DFT results

Ta₅VAg₂ (space group P4̄m2, #115) | GGA-PBEsol | ΔH_f 0.24 eV atom⁻¹
ScGa2 (space group Cmcm) | AM05 (remark: doubtful: it includes the strain energy of another functional's geometry) | ΔH_f -0.48 eV atom⁻¹
HfZrB (space group P2/m) | PET-OMAD-S (machine-learned potential) | ΔH_f -0.53 eV atom⁻¹
Sn₃S₅Te (space group P3m1, #156) | TM (remark: doubtful: it includes the strain energy of another functional's geometry) | ΔH_f -0.47 eV atom⁻¹
SrAgPb (space group P-62m) | HSE | ΔH_f -0.39 eV atom⁻¹
Pd3TeSSe4 (space group P3m1) | r2SCAN+D3(BJ) | ΔH_f -0.31 eV atom⁻¹
Li₂TeF₆ (space group P3̄1c, #163) | r²SCAN | ΔH_f -2.60 eV atom⁻¹
CaAuBi (space group P4/nmm, #129) | r²SCAN | ΔH_f -0.67 eV atom⁻¹
SbGaO₂Se (space group P4mm, #99) | MACE-MPA-0 (machine-learned potential) | ΔH_f -1.24 eV atom⁻¹
Ca₃Sn₂O₇ (space group I4/mmm, #139) | r²SCAN | ΔH_f -2.49 eV atom⁻¹
Hf₂VIn (space group P4/mmm, #123) | DFT-LDA (remark: doubtful: it includes the strain energy of another functional's geometry) | ΔH_f -0.08 eV atom⁻¹
Nb₂CoAl₄ (space group Cm, #8) | r2SCAN+rVV10 (remark: doubtful: it includes the strain energy of another functional's geometry) | ΔH_f -0.26 eV atom⁻¹
ordered Ba₀.₅Sr₀.₅LiP (space group P3̄m1, #164) | RPA@r2SCAN | ΔH_f -1.13 eV atom⁻¹
YbRuSe₃ (space group Pnma, #62) | GGA-PBEsol | ΔH_f -0.87 eV atom⁻¹
Pb2Zn5S5Se2 (space group R3m) | GGA-PBEsol | ΔH_f -0.58 eV atom⁻¹
In2NiAu3Sn3 (space group P3m1) | r2SCAN+rVV10 | ΔH_f -0.07 eV atom⁻¹
ordered WReS₂.₅Te₁.₅ (space group P3m1, #156) | WC (remark: doubtful: it includes the strain energy of another functional's geometry) | ΔH_f -0.36 eV atom⁻¹
Sc₈FeCu₂ (space group C2/m, #12) | BEEF-vdW (remark: doubtful: it includes the strain energy of another functional's geometry) | ΔH_f -0.13 eV atom⁻¹
BiSc₃O₆ (space group R3̄, #148) | HSE | ΔH_f -2.98 eV atom⁻¹
Pb₃LaSe₄ (space group Cmmm, #65) | r²SCAN | ΔH_f -1.04 eV atom⁻¹
PbGeAs2O8 (space group C2/m) | r²SCAN | ΔH_f -1.51 eV atom⁻¹
ordered Ca₂Sn₀.₅Ge₀.₅Se₃ (space group C2/m, #12) | SCAN+rVV10 (remark: doubtful: it includes the strain energy of another functional's geometry) | ΔH_f -1.59 eV atom⁻¹
MnFeCo₆Ga₄ (space group I4/mmm, #139) | BEEF-vdW (remark: doubtful: it includes the strain energy of another functional's geometry) | ΔH_f -0.19 eV atom⁻¹
NiO₂ (nickel dioxide) (space group Fm3̄m, #225) | r²SCAN (remark: doubtful: it includes the strain energy of another functional's geometry) | ΔH_f -0.26 eV atom⁻¹